DFT results

SrPt5 [P6/mmm] / MACE-MPA-0 (machine-learned potential) / heat of formation: -0.5 eV per atom
MgCdZnO3 [Cm] / SevenNet-0+D3(BJ) (machine-learned potential) / heat of formation: -1.7 eV per atom
Al2InGaTe2Se2 [C2] / AM05 / heat of formation: -0.3 eV per atom
SiGe [P-6m2] / PET-MAD-S 1.6 (machine-learned potential) / heat of formation: 0.0 eV per atom
SnGeSi2O8 [P1] / DFT (r2SCAN) (remark: doubtful: it includes the strain energy of another functional's geometry) / heat of formation: -2.3 eV per atom
InScAl2O6 [P21/c] / vdW-DF-cx (remark: doubtful: it includes the strain energy of another functional's geometry) / heat of formation: -2.7 eV per atom
B4N3P [R-3m], two-dimensional crystal, 1 monolayer / PET-MAD-S 1.6+D3(BJ) (machine-learned potential) / heat of formation: -0.8 eV per atom
Co3Ni3Sn4Te3S [Cm] / DFT (r2SCAN) (remark: doubtful: it relaxed to a cell whose proportions differ from the given one's by over 8%) / heat of formation: 0.0 eV per atom